HSE06+SOC predicts that MgHgSe2 (Pmn21) has a undoped Seebeck coefficient (900 K) of -513 μV/K.

HSE predicts that TlDyTe<sub>2</sub> (R-3m, No. 166) has a undoped Seebeck coefficient (600 K) of 275 μV/K and a undoped Seebeck coefficient (900 K) of 162 μV/K.

HSE06+SOC predicts that Sr<sub>5</sub>Bi<sub>2</sub>Te<sub>2</sub>S<sub>6</sub> (P-3m1, No. 164) has a undoped Seebeck coefficient (a, 300 K) of -555 μV/K, a undoped Seebeck coefficient (a, 600 K) of -332 μV/K and a undoped Seebeck coefficient (a, 900 K) of -244 μV/K.

HSE06+SOC predicts that BaCu<sub>4</sub>S<sub>3</sub> (Cmcm, No. 63) has a undoped Seebeck coefficient (600 K) of -98 μV/K and a undoped Seebeck coefficient (900 K) of -75 μV/K.

r2SCAN+SOC gives hexagonal samarium(III) hydride (P-3c1, No. 165) (remark: The undoped crystal's own electrons and holes change the coefficient by 10 μV/K or more up to 10¹⁸ per cm³ at 300 K, up to 10¹⁹ at 600 K and up to 10¹⁹ at 900 K, and the second set's often at heavier doping and lower temperature too. Those values hang on the gap, and on giving electrons and holes the same relaxation time. r2SCAN usually makes a gap too narrow. In the DFT code and without spin-orbit coupling, HSE06 gives these bands a gap of 0.43 eV) a undoped Seebeck coefficient (a, 300 K) of 21 μV/K, a undoped Seebeck coefficient (a, 600 K) of 13 μV/K, a undoped Seebeck coefficient (a, 900 K) of 10 μV/K, a undoped Seebeck coefficient (c, 300 K) of 90 μV/K, a undoped Seebeck coefficient (c, 600 K) of 63 μV/K and a undoped Seebeck coefficient (c, 900 K) of 52 μV/K.

HSE06+SOC gives Ag<sub>2</sub>InAlTe<sub>4</sub> (I-4, No. 82) a undoped Seebeck coefficient (a, 900 K) of -448 μV/K and a undoped Seebeck coefficient (c, 900 K) of -405 μV/K.

r2SCAN+SOC predicts that Zn4In2O7 (P63/mmc) (remark: The undoped crystal's own electrons and holes change the coefficient by 10 μV/K or more up to 10¹⁸ per cm³ at 900 K, and the second set's often at heavier doping and lower temperature too. Those values hang on the gap, and on giving electrons and holes the same relaxation time. r2SCAN usually makes a gap too narrow. HSE06 gives these bands a gap of 2.26 eV) has a undoped Seebeck coefficient (a, 600 K) of -782 μV/K and a undoped Seebeck coefficient (a, 900 K) of -513 μV/K.

r2SCAN+SOC predicts that Sr3Ga2O6 (I4/mmm) has a undoped Seebeck coefficient (900 K) of -573 μV/K.

HSE06+SOC predicts that monoclinic cobalt diarsenide has a undoped Seebeck coefficient (third, 300 K) of 380 μV/K, a undoped Seebeck coefficient (third, 600 K) of 210 μV/K and a undoped Seebeck coefficient (third, 900 K) of 164 μV/K.

r2SCAN+SOC gives orthorhombic diruthenium trisilicide (remark: The undoped crystal's own electrons and holes change the coefficient by 10 μV/K or more up to 10¹⁸ per cm³ at 900 K, and the second set's often at heavier doping and lower temperature too. Those values hang on the gap, and on giving electrons and holes the same relaxation time. HSE06 gives these bands a gap of 1.08 eV) a undoped Seebeck coefficient (a, 600 K) of 454 μV/K, a undoped Seebeck coefficient (a, 900 K) of 302 μV/K, a undoped Seebeck coefficient (b, 600 K) of 549 μV/K, a undoped Seebeck coefficient (b, 900 K) of 390 μV/K, a undoped Seebeck coefficient (c, 600 K) of -122 μV/K and a undoped Seebeck coefficient (c, 900 K) of -129 μV/K.

r2SCAN+SOC gives K<sub>2</sub>SrCdSb<sub>2</sub> (Pmc2<sub>1</sub>, No. 26) (remark: The undoped crystal's own electrons and holes change the coefficient by 10 μV/K or more up to 10¹⁸ per cm³ at 600 K and up to 10¹⁹ at 900 K, and the second set's often at heavier doping and lower temperature too. Those values hang on the gap, and on giving electrons and holes the same relaxation time. r2SCAN usually makes a gap too narrow. HSE06 gives these bands a gap of 0.73 eV) a undoped Seebeck coefficient (300 K) of -496 μV/K, a undoped Seebeck coefficient (600 K) of -293 μV/K and a undoped Seebeck coefficient (900 K) of -216 μV/K.

r2SCAN+SOC gives AgCd<sub>2</sub>InS<sub>4</sub> (I-42m, No. 121) (remark: The undoped crystal's own electrons and holes change the coefficient by 10 μV/K or more up to 10¹⁸ per cm³ at 900 K, and the second set's often at heavier doping and lower temperature too. Those values hang on the gap, and on giving electrons and holes the same relaxation time. r2SCAN usually makes a gap too narrow. HSE06 gives these bands a gap of 1.77 eV) a undoped Seebeck coefficient (600 K) of -712 μV/K and a undoped Seebeck coefficient (900 K) of -477 μV/K.